Computed values

At the DFT-PBEsol level, monoclinic Al$_{2}$In$_{2}$P$_{3}$Sb (space group Pm, no. 6) shows a lowest zone-center optical phonon frequency (negative if imaginary) of 18.82 1/cm.
According to DFT-PBEsol, MoSi2-type Al$_{2}$Os has a lowest zone-center optical phonon frequency (negative if imaginary) of 252.2 1/cm.